Simulation summary

| Compound | Space group | Method | Result |
|---|---|---|---|
| BaRh2Sn | Pmmn, orthorhombic | r²SCAN | electron occupation of the 5p subshell per barium atom 6.0; mean energy of the filled barium 5p states measured from the Fermi level -13.28 eV; electron occupation of the 4d subshell per rhodium atom 8.6; mean energy of the filled rhodium 4d states measured from the Fermi level -1.76 eV; electron occupation of the 5s subshell per tin atom 1.4; mean energy of the filled tin 5s states measured from the Fermi level -7.80 eV |
| FrCuNpSe3 | Cmcm, orthorhombic | r²SCAN+rVV10 | electron occupation of the 3d subshell per copper atom 9.7; normalized first moment of the occupied Cu 3d projected density of states about the VBM -1.75 eV; electron occupation of the 6d subshell per neptunium atom 2.4; electron occupation of the 5f subshell per neptunium atom 4.0; normalized first moment of the occupied Np 5f projected density of states about the VBM -0.77 eV; electron occupation of the 4p subshell per selenium atom 4.6 |